Calculated properties

Crystal  Symmetry  System  Functional  Remark  Result
Co8Ge  I4/mmm, no. 139  neutral C interstitial, simulation box of 27 atoms  r²SCAN  -  greatest distance moved by any host atom 0.128 Å
HfMgAs2  R3m, no. 160  (11-20) surface plane, 5.7 Å slab  optB88-vdW  doubtful  electron work function 4.8 eV
CZTS  P-42c, no. 112  neutral antisite S on the Sn sublattice, pure-element reservoirs, 32-atom supercell  HSE06  doubtful: it includes the strain energy of another functional's geometry  E_f 4.2 eV
Pt8Sb  I4/mmm, no. 139  neutral antisite Sb on the Pt sublattice (next to 11 Pt and 1 Sb), simulation box of 27 atoms  PBEsol  -  average DOS within approximately ±0.4 eV of the Fermi level 0.804 states/eV per atom
NiRh5  P4/mmm, no. 123  (110) surface plane, 3.8 Å slab  HSE12  -  electron work function 5.1 eV
CdZn2SSe2  I-4m2  Bi substituting for Se, 1 in 10  HSE06  doubtful: it includes the strain energy of another functional's geometry  substitutional energy 3.0 eV
ZrTaC  -  (110) film, about 9 Å thick (on the ordered crystal's own axes)  r²SCAN  -  average DOS within approximately ±0.2 eV of the Fermi level 0.647 states/eV per atom
Ir5Ta3  Cmmm, no. 65  Ag-on-Ir substitution (site 1 of 3), 1 of 20 replaced  HISS  -  average DOS within approximately ±0.4 eV of the Fermi level 0.457 states/eV per atom
RuLiRbF6  P312, no. 149  -  PBEsol  -  magnetization M 0.2 μ_B/atom
SnAu2BaSe2S2  C2, no. 5  -  PBEsol  -  orientationally averaged effective hole mass (harmonic average) 0.499 m0; enthalpy of mixing ΔH_mix from the I222 end members BaAu2SnS4 and BaAu2SnSe4 5.261 meV/atom
Ga2NiCa  Cmcm, no. 63  (110) surface plane, 11.2 Å slab  HSE06  -  calculated band-gap energy 0.0 eV
AlZnPdRh  P4mm, no. 99  -  PBEsol  -  incompressibility 187 GPa